Simulation summary

RbCuFe2Cl8 in C2/m | r2SCAN+U+rVV10 shifted to the HSE06 gap | static refractive index n(0) 2.06 | high-frequency dielectric constant 4.26 | 589 nm refractive index 3.40 | double refraction at long wavelengths 0.206 | Δn at 589 nm 1.139 | direct absorption onset at α = 1 μm⁻¹ 1.82 eV
Rb2GaF5 in P4/mmm | r2SCAN shifted to the HSE06 gap | direct absorption onset at α = 1 μm⁻¹ 8.36 eV | calculated onset–gap separation (E_onset − E_gap) 0.41 eV | direct absorption onset at α = 10 μm⁻¹ 9.15 eV | α at 589 nm (direct transitions only) 0.00 per μm | theoretical maximum power conversion efficiency of a 0.5 μm thick solar cell from direct absorption 0.0 %